First-principles data

According to r2SCAN+rVV10, a (001) slab of ErFeRu (Imma) has a γ_surf of 2.20 J m⁻². According to HSE06, as a correction to r2SCAN+rVV10, a (0001) slab of Bi2SeS2 (R-3m) has an ionization energy (HSE06) of 6.57 eV and a HSE06 electron affinity of 5.22 eV. At the r2SCAN, against HSE06's band edges level, a Fe atom occupying an Al lattice site in Na3Ca3AlP4 (P6_3mc) shows a donor ionisation energy (EC − ED) of 1.65 eV, an acceptor level above the VBM of 1.60 eV and an energy separation between the deepest defect level and the nearest band edge of 0.31 eV. According to r²SCAN, Mg3Au2In (Pmc21) has a cell volume per atom of 19.6 Å³/atom. According to r2SCAN+U, the (10-2) surface of LiCr(PO4)F (P-1) (on: anion) has an anion-site hydrogen adsorption energy ΔE_ads of -0.60 eV. According to HSE06, as a correction to r2SCAN+rVV10, a (110) slab of chalcopyrite MgSnAs2 has an ionization energy (HSE06) of 5.50 eV and a HSE06 electron affinity of 4.32 eV. According to r²SCAN, a neutral vacancy on the La sublattice in LaMg2Ag4 (I4/mmm) (La-rich regime) has a ΔEf of 3.01 eV. At the r²SCAN level, Ni7GeAs2 (Pnma) shows a magnetization M of 0.00 μ_B/atom. At the the study of doping limits (r2SCAN, against HSE06's band edges) level, CsLiCdTe2 (I-4m2) shows an E_CBM − E_pin for n-type doping of 0.452 eV and a p-type doping limit above the VBM of 0.18 eV. At the r2SCAN+rVV10, against HSE06's band edges level, interstitial Cd in As4S3 (Pnma) (remark: relaxed again to a volume 9% larger than its try's) shows a donor ionisation energy (EC − ED) of 0.96 eV, an acceptor level above the VBM of 2.21 eV and an energy separation between the deepest defect level and the nearest band edge of 0.96 eV. According to r²SCAN, TlSe-type InGaSe2 (I4/mcm) has a magnetization M of 0.00 μ_B/atom. At the r²SCAN level, Mn2Ni2GeSi (Pmn2_1) shows an average vacancy-set energy of 1.27 eV. According to r2SCAN+rVV10, a (001) slab of KAu2Bi4 (P4_2/mnm) has a γ_surf of 0.49 J m⁻². At the HSE level, CaMn16Cr7O32 (P1) shows a computed energy band gap of 2.33 eV. At the r²SCAN level, the Al interstitial in rhodarsenide (Rh2As) shows an insertion voltage V_ins (one Al atom added) of -0.30 V, a relaxation volume Ω_rel of an interstitial aluminum atom of 34.4 Å^3 and a difference in total cell magnetic moment (with minus without one interstitial Al atom) of 0.00 μ_B. At the r²SCAN level, a (110) slab of monoclinic aluminum orthoniobate (C2/m) (on: anion) shows an anion-site hydrogen adsorption energy ΔE_ads of 0.23 eV.